DFT results

Q: What does r2SCAN give for Na2Mn(NH2)4 in P21/c?
A: The bandgap pressure coefficient α_P is 113 meV/GPa, the calculated volume deformation potential of the band gap a_V is -2.24 eV, the calculated rate of change of the minimum vertical gap with the natural logarithm of volume is -2.24 eV, the relative change in magnetic moment per unit volumetric strain, (dM/M)/(dV/V) is 0.03 and the B is 19.9 GPa.

Task: estimate the GW (G0W0@r2SCAN) result for monoclinic ordered GeSe0.25S0.75 in Pm.
Answer: calculated band gap 1.3 eV

Task: estimate the r2SCAN result for Ca4PtN in C2/c.
Answer: electric field gradient V_zz at N -0.76 ×10²¹ V/m², EFG asymmetry parameter η at the N site 0.50, N quadrupolar coupling constant C_Q (absolute value) 0.377 MHz and highest ν_NQR(N) 0.330 MHz

Q: What does HSE06 give for MnPaSbO6 in P-31c?
A: The max. abs. magnetic moment per Mn atom (within atomic spheres) is 4.38 μ_B.

Task: estimate the r2SCAN+rVV10 result for CsPaPt2Sb2 in P-3m1.
Answer: average QTAIM charge of Cs 0.71 e, average QTAIM charge of Pa 1.96 e, average QTAIM charge of Pt -1.25 e and average QTAIM charge of Sb -0.09 e

Q: What does r2SCAN give for the 189Os Mössbauer spectrum of monoclinic OsMo2Ti8 in C2/m?
A: The osmium isomer shift δ_IS (rel. to Ir-189 source) is -1.64 mm/s.

Task: estimate the r2SCAN+rVV10 result for monoclinic ordered LiTlSe1.5S0.5 in C2.
Answer: calculated smallest valence-to-conduction band separation at the same k-point 1.21 eV and calculated E_g (with SOC) 1.15 eV

Task: estimate the r2SCAN result for trigonal TiZrCSe in P-3m1.
Answer: electron occupation of the 4p subshell per selenium atom 4.6 and occupied Se 4p band center relative to the Fermi level -4.60 eV

Task: estimate the r2SCAN+rVV10 result for orthorhombic Bi2SrBa2 in Ibam.
Answer: elastic constant C44 10.9 GPa, elastic constant C55 12.9 GPa and elastic constant C66 7.8 GPa

Q: What does r2SCAN give for orthorhombic Zn2LiF5 in Cmcm?
A: The average electron effective mass is 0.55 m_e.

Q: What does r2SCAN+rVV10 shifted to the HSE06 gap give for RbLuZnTe2S in Cmcm?
A: The n_∞ is 2.48, the ion-clamped dielectric constant is 6.17, the n(589 nm) is 2.76, the optical anisotropy Δn in the long-wavelength limit is 0.111, the optical birefringence at 589 nm is 0.349 and the direct absorption onset at α = 1 μm⁻¹ is 2.21 eV.

Q: What does r2SCAN give for cubic PdRhMgSb in F-43m?
A: The Mg–Pd nearest-neighbor distance is 2.77 Å, the Mg–Rh nearest-neighbor distance is 2.77 Å and the Rh–Sb nearest-neighbor distance is 2.77 Å.